Task: estimate the r²SCAN result for interstitial carbon at an a-type threading edge dislocation (TED) in aluminium nitride (AlN) (P6₃mc) (Burgers vector 1/3⟨11-20⟩, line along [0001], glide plane (1-100), core structure: 4 ring, one defect per 10.0 Å of line).
Answer: dNN(C) at the dislocation core, q = 0 1.52 angstrom, Löwdin Q(C), core site, charge state 0 -0.22 e, distance from the dislocation core center to the most stable site, q = 0 1.2 angstrom and excess Voronoi volume, in the undecorated dislocation core, of the lowest-energy site for defect charge 0 7.0 %